DFT results

LAK ΔSCF on r²SCAN geometries predicts that a Zn atom (neighbours O at 1.95, 2.01 and 2.08 Å; H at 1.63 Å; nearest metal Zn at 2.64 Å; 1.63 Å from the defect) at an O vacancy holding one H (charge +1; as H on metal; the missing O was bonded to 1 Ga and 3 Zn; nearest metals Zn at 1.9 Å, Zn at 1.9 Å, Ga at 2.4 Å, Zn at 3.0 Å and Ga at 3.4 Å) in amorphous In-Ga-Zn oxide (In:Ga:Zn = 1:3:2) (remark: not checked against measurements; a learned potential made the glass; without the cell's charged background, about 0.2 eV higher per unit of positive charge) has a Zn 2p binding energy relative to the average for zinc in the defect-free film of 0.54 eV.

LAK ΔSCF on r²SCAN geometries gives a Zn atom (with a share of the trapped electrons; neighbours O at 1.97, 2.03 and 2.10 Å; nearest metal Zn at 2.56 Å; 1.56 Å from the defect) at an O vacancy (charge 0; the missing O was bonded to 4 Zn; nearest metals Zn at 1.6 Å, Zn at 1.7 Å, Zn at 1.8 Å, Zn at 2.5 Å and In at 3.0 Å) in a-InZnO (In:Zn = 1:5) (remark: not checked against measurements; a learned potential made the glass; it may ionize in a larger cell) a Zn 2p binding energy relative to the average for zinc in the defect-free film of 0.00 eV.

r²SCAN ΔSCF on HSE06 geometries gives a Zn atom (bonded to 5 O at 1.99 to 2.19 Å; 1.2 Å from the defect's centre; 0.9 Å into the amorphous InGa3Zn2O8 from the interface) at a Ga vacancy with added H (charge 0; 1.5 Å into the amorphous InGa3Zn2O8 from the interface) in a stack of bilayer of a-Al2O3 on top of a-InGa3Zn2O8 (remark: atoms' shifts narrowly missed their lab check; one small model of the interface; includes a wider rearrangement of the stack; atoms move off their sites) a Zn 2p chemical shift relative to the same atom in the absence of the defect of -0.25 eV.

LAK ΔSCF on r²SCAN geometries gives a Zn atom (with a share of the trapped electrons; neighbours O at 1.96, 2.07 and 2.16 Å; nearest metal Ga at 2.42 Å; 1.78 Å from the defect) at an O vacancy with one H 2.2 Å away (charge -1; as H on metal; the missing O was bonded to 1 In, 1 Ga and 2 Zn; the metals nearest to the vacant site are Ga at 1.7 Å, Zn at 1.8 Å, Zn at 2.3 Å, In at 2.4 Å and Zn at 2.9 Å) in a-InGaZnO4 cooled at a rate of 3 × 10¹² K/s (remark: not checked against measurements; a learned potential made the glass; metals trap two of the electrons, and in HSE06 such forms are almost never as stable as charge +1; without the cell's charged background, about 0.2 eV higher per unit of positive charge) a Zn 2p binding energy relative to the average for zinc in the defect-free film of -0.04 eV.

LAK ΔSCF on r²SCAN geometries predicts that a Zn atom (neighbours O at 1.95, 1.97, 1.98 and 2.00 Å; nearest metal Ga at 3.16 Å) in amorphous Ga-Zn oxide (Ga:Zn = 5:1) (defect-free, quenched sample 8) (remark: not checked against measurements; a learned potential made the glass) has a Zn 2p binding energy relative to the average for zinc in the defect-free film of -0.03 eV.

PBEsol ΔSCF on HSE06 geometries gives a Zn atom (bonded to 3 O at 1.93 to 2.10 Å and 1 N at 2.04 Å; bonded to the added N; 5.4 Å into the amorphous InGaZn4O7 from the interface) at N on O's site with added H (charge 0; 6.8 Å into the amorphous InGaZn4O7 from the interface) in a stack of bilayer of a-Al2O3 on top of a-InGaZn4O7 (remark: atoms' shifts narrowly missed their lab check; one small model of the interface; includes a wider rearrangement of the stack) a Zn 2p chemical shift relative to the same atom in the absence of the defect of 0.32 eV, a Zn 2p chemical shift due to initial-state effects, relative to the same atom in the defect-free system of 0.66 eV and a final-state contribution to the Zn 2p core-level shift relative to the same atom without the defect of -0.34 eV.

HSE06 ΔSCF on r²SCAN geometries gives a Zn atom (with a share of the trapped electrons; neighbours O at 1.99, 2.03 and 2.13 Å; nearest metal Ga at 2.47 Å; 2.48 Å from the defect) at interstitial H (charge -1; as a hydroxyl; nearest metals Zn at 2.4 Å, Ga at 2.4 Å, Zn at 2.5 Å, Zn at 2.7 Å and Zn at 2.7 Å) in a-GaZnO (Ga:Zn = 1:5) (remark: not checked against measurements; a learned potential made the glass; metals trap two of the electrons, and in HSE06 such forms are almost never as stable as charge +1; includes a lasting rearrangement of the glass; without the cell's charged background, about 0.2 eV higher per unit of positive charge) a Zn 2p binding energy relative to the average for zinc in the defect-free film of 0.02 eV.

r²SCAN ΔSCF predicts that a Zn atom (with a share of the trapped electrons; neighbours O at 1.90, 1.94 and 1.99 Å; nearest metal In at 2.54 Å; 2.31 Å from the defect) at interstitial H (charge -1; as a hydroxyl; nearest metals Zn at 2.3 Å, Zn at 2.5 Å, In at 2.6 Å, In at 2.6 Å and In at 2.8 Å) in a-InZnO (In:Zn = 1:2) (remark: not checked against measurements; a learned potential made the glass; it may ionize in a larger cell; metals trap two of the electrons, and in HSE06 such forms are almost never as stable as charge +1; includes a lasting rearrangement of the glass; without the cell's charged background, about 0.2 eV higher per unit of positive charge) has a Zn 2p binding energy relative to the average for zinc in the defect-free film of -0.44 eV.

LAK ΔSCF on r²SCAN geometries predicts that a Zn atom (neighbours O at 1.96, 2.03, 2.03 and 2.09 Å; nearest metal Zn at 2.71 Å; 3.99 Å from the defect) at an O vacancy (charge +2; the missing O was bonded to 1 In and 2 Ga; nearest metals In at 2.0 Å, Ga at 2.3 Å, Ga at 2.5 Å, Ga at 3.5 Å and Ga at 3.7 Å) in amorphous indium gallium zinc oxide with an atomic ratio of In:Ga:Zn = 2:3:1 (remark: not checked against measurements; a learned potential made the glass; includes a lasting rearrangement of the glass; without the cell's charged background, about 0.2 eV higher per unit of positive charge) has a Zn 2p binding energy relative to the average for zinc in the defect-free film of 0.94 eV.

LAK ΔSCF on r²SCAN geometries gives a Zn atom (neighbours O at 1.91, 1.96, 1.98 and 2.14 Å; nearest metal Ga at 3.17 Å; 2.46 Å from the defect) at interstitial H (charge +1; as a hydroxyl; nearest metals Ga at 2.4 Å, Zn at 2.5 Å, Zn at 2.6 Å, Ga at 2.8 Å and Ga at 3.1 Å) in a-GaZnO (Ga:Zn = 2:1) (remark: not checked against measurements; a learned potential made the glass; without the cell's charged background, about 0.2 eV higher per unit of positive charge) a Zn 2p binding energy relative to the average for zinc in the defect-free film of 0.63 eV.

r²SCAN ΔSCF gives a Zn atom (with a share of the trapped electrons; neighbours O at 1.97, 2.00 and 2.01 Å; nearest metal In at 2.65 Å; 2.88 Å from the defect) at an O vacancy holding one H (charge -1; as H on metal; the missing O was bonded to 1 Ga and 3 Zn; nearest metals Ga at 1.8 Å, Zn at 1.9 Å, Zn at 2.5 Å, Zn at 2.9 Å and Zn at 3.3 Å) in amorphous indium gallium zinc oxide with an atomic ratio of In:Ga:Zn = 2:1:3 (remark: not checked against measurements; a learned potential made the glass; it may ionize in a larger cell; metals trap two of the electrons, and in HSE06 such forms are almost never as stable as charge +1; without the cell's charged background, about 0.2 eV higher per unit of positive charge) a Zn 2p binding energy relative to the average for zinc in the defect-free film of -0.40 eV.

LAK ΔSCF on r²SCAN geometries gives a Zn atom (with a share of the trapped electrons; neighbours O at 1.93, 1.95 and 2.40 Å; nearest metal Ga at 2.42 Å; 1.56 Å from the defect) at an O vacancy with one H 2.0 Å away (charge -1; as H on metal; the missing O was bonded to 1 In, 1 Ga and 1 Zn; the metals nearest to the vacant site are Zn at 1.6 Å, Ga at 1.7 Å, In at 2.3 Å, Zn at 3.4 Å and In at 3.4 Å) in amorphous indium gallium zinc oxide with an atomic ratio of In:Ga:Zn = 5:1:6 (remark: not checked against measurements; a learned potential made the glass; it may ionize in a larger cell; metals trap two of the electrons, and in HSE06 such forms are almost never as stable as charge +1; without the cell's charged background, about 0.2 eV higher per unit of positive charge) a Zn 2p binding energy relative to the average for zinc in the defect-free film of -0.31 eV.

HSE06 ΔSCF on r²SCAN geometries predicts that the (Zr_Al + Zn_Al) complex in α-aluminum oxide (charge 0, atom: Zn with 6 O at 1.91 to 2.30 Å, part of the defect) (remark: such values missed their lab check, which had only other elements) has a Zn 2p core-level binding energy shift relative to substitutional Zn on the Al site in charge state -1 of 0.71 eV.

HSE06 ΔSCF gives a Zn atom (bonded to 3 O at 1.92 to 2.22 Å and 1 Ga at 2.45 Å; 1.6 Å from the defect's centre; 0.7 Å into the amorphous InGaZnO4 from the interface) at an O vacancy (charge 0; 0.2 Å into the amorphous InGaZnO4 from the interface) in a stack of bilayer of a-Al2O3 on top of a-InGaZnO4 (remark: atoms' shifts narrowly missed their lab check; one small model of the interface) a Zn 2p core-level shift with respect to the mean binding energy in the interior of a-InGaZnO4 without the defect of -0.44 eV.

r²SCAN ΔSCF predicts that a Zn atom (with a share of the trapped electrons; neighbours O at 2.04, 2.07 and 2.11 Å; nearest metal Zn at 2.67 Å; 1.57 Å from the defect) at an O vacancy with one H 3.4 Å away (charge -1; as H on metal; the missing O was bonded to 1 Ga and 2 Zn; the metals nearest to the vacant site are Zn at 1.6 Å, Zn at 1.7 Å, Zn at 2.1 Å, Zn at 2.2 Å and Zn at 3.3 Å) in amorphous indium gallium zinc oxide with an atomic ratio of In:Ga:Zn = 1:1:4 (remark: not checked against measurements; a learned potential made the glass; it may ionize in a larger cell; metals trap two of the electrons, and in HSE06 such forms are almost never as stable as charge +1; includes a lasting rearrangement of the glass; without the cell's charged background, about 0.2 eV higher per unit of positive charge) has a Zn 2p binding energy relative to the average for zinc in the defect-free film of -0.01 eV.

LAK ΔSCF on r²SCAN geometries predicts that a Zn atom (neighbours O at 1.92, 2.04 and 2.07 Å; H at 1.65 Å; nearest metal Zn at 3.22 Å; 1.65 Å from the defect) at an O vacancy holding one H (charge -1; as H on metal; the missing O was bonded to 3 In and 1 Zn; nearest metals In at 2.1 Å, In at 2.1 Å, Zn at 2.2 Å, In at 2.6 Å and Zn at 3.7 Å) in amorphous indium gallium zinc oxide with an atomic ratio of In:Ga:Zn = 10:1:1 (remark: not checked against measurements; a learned potential made the glass; it may ionize in a larger cell; metals trap two of the electrons, and in HSE06 such forms are almost never as stable as charge +1; without the cell's charged background, about 0.2 eV higher per unit of positive charge) has a Zn 2p binding energy relative to the average for zinc in the defect-free film of 0.08 eV.

r²SCAN ΔSCF gives a Zn atom (neighbours O at 1.89, 1.98 and 1.99 Å; nearest metal Zn at 2.72 Å; 2.09 Å from the defect) at an O vacancy (charge +2; the missing O was bonded to 1 Ga and 3 Zn; nearest metals Zn at 2.1 Å, Ga at 2.3 Å, Zn at 2.5 Å, Zn at 2.7 Å and Zn at 2.9 Å) in a-GaZnO (Ga:Zn = 1:2) (remark: not checked against measurements; a learned potential made the glass; includes a lasting rearrangement of the glass; without the cell's charged background, about 0.2 eV higher per unit of positive charge) a Zn 2p binding energy relative to the average for zinc in the defect-free film of 0.98 eV.

LAK ΔSCF on r²SCAN geometries gives a Zn atom (neighbours O at 1.94, 1.97, 2.05 and 2.49 Å; H at 1.73 Å; nearest metal Ga at 2.87 Å; 1.73 Å from the defect) at an O vacancy holding two H (charge 0; as two H on metals; the missing O was bonded to 2 In and 1 Ga; nearest metals In at 1.8 Å, Ga at 2.0 Å, In at 2.9 Å, Zn at 3.1 Å and In at 3.3 Å) in amorphous indium gallium zinc oxide with an atomic ratio of In:Ga:Zn = 3:1:1 (remark: not checked against measurements; a learned potential made the glass; includes a lasting rearrangement of the glass) a Zn 2p binding energy relative to the average for zinc in the defect-free film of -0.01 eV.

LAK ΔSCF on r²SCAN geometries gives a Zn atom (with a share of the trapped electrons; neighbours O at 1.99, 2.04 and 2.09 Å; nearest metal Ga at 2.36 Å; 4.92 Å from the defect) at interstitial H (charge -1; as a hydroxyl; nearest metals Zn at 2.4 Å, Ga at 2.4 Å, Ga at 2.6 Å, Ga at 2.8 Å and Zn at 3.1 Å) in amorphous In-Ga-Zn oxide (In:Ga:Zn = 1:3:6) (remark: not checked against measurements; a learned potential made the glass; metals trap two of the electrons, and in HSE06 such forms are almost never as stable as charge +1; without the cell's charged background, about 0.2 eV higher per unit of positive charge) a Zn 2p binding energy relative to the average for zinc in the defect-free film of -0.08 eV.

r²SCAN ΔSCF gives a Zn atom (neighbours O at 1.92, 1.96 and 1.99 Å; H at 1.77 Å; nearest metal Zn at 2.80 Å; 1.77 Å from the defect) at an O vacancy holding one H (charge +1; as H on metal; the missing O was bonded to 1 In and 2 Zn; nearest metals Zn at 1.8 Å, Zn at 1.9 Å, In at 2.0 Å, In at 3.2 Å and In at 3.7 Å) in a-InZnO (In:Zn = 5:1) (remark: not checked against measurements; a learned potential made the glass; without the cell's charged background, about 0.2 eV higher per unit of positive charge) a Zn 2p binding energy relative to the average for zinc in the defect-free film of 0.42 eV.

r²SCAN ΔSCF gives a Zn atom (neighbours O at 1.83, 1.91 and 2.05 Å; nearest metal Ga at 3.13 Å; 2.4 Å from the defect) at an O vacancy (charge +2; the missing O was bonded to 2 In, 1 Ga and 1 Zn; nearest metals In at 2.3 Å, In at 2.3 Å, Ga at 2.3 Å, Zn at 2.4 Å and Ga at 3.6 Å) in amorphous indium gallium zinc oxide with an atomic ratio of In:Ga:Zn = 3:2:1 (remark: not checked against measurements; a learned potential made the glass; includes a lasting rearrangement of the glass; without the cell's charged background, about 0.2 eV higher per unit of positive charge) a Zn 2p binding energy relative to the average for zinc in the defect-free film of 1.34 eV.